Task: estimate the WC result for tetragonal Cu3AsS4.
Answer: N(E) within ~0.4 eV of EF 0.207 states/eV per atom